DFT results

[r2SCAN+rVV10] OH-covered amorphous SiO₂ (4.1 nm⁻²), etch step (*O)3SiF + HF(g) → (*O)2SiF2 + *OH (HF breaking the Si-O back bond, with a neighbouring group of the surface as the proton's relay), 1.45 nm² cell, Si site starting with one 1.59 Å bond to F and 1.60, 1.63 and 1.63 Å bonds to O (remark: one patch of a glass that a learned potential made; one site of one small amorphous model; the reference surface relaxed to a lower form; the surface is metastable, as it has a lower form): new Si–F bond length in the product = 1.58 Å, length of the new O-H bond in the product (shorter of two) = 0.96 Å, length of the new O-H bond in the product (longer of two) = 0.96 Å